{"compound": "CH3CH* → CH3* + CH* on Ni-terminated δ-Ni2Si(100) (b < a < c)", "method": "r2SCAN+rVV10//rev-vdW-DF2", "remark": "the same calculation in rev-vdW-DF2 missed its lab check", "Ea from the adsorbed reactant [eV]": 1.16}
{"compound": "beta-moly disilicide", "space_group": "P6_222", "system": "O interstitial defect", "method": "HSE06", "remark": "this charge state isn't settled", "shortest O–Si bond length, q = 0 [Å]": 1.65, "shortest O–Si bond length, q = -2 [Å]": 1.71}